Computed values

Within RPA@r2SCAN, PtPdSi (P4/nmm, No. 129) (1 + 1 superlattice) is found to have a formation energy per atom of -0.62 eV atom⁻¹.

Within BEEF-vdW, SrLaRh (Cmcm) is found to have a formation energy per atom of -0.49 eV atom⁻¹.

Within DFT (PBEsol), ordered HfV2As0.5P0.5 (C2/m, No. 12) (2 + 2 superlattice) is found to have a formation energy per atom of -0.69 eV atom⁻¹.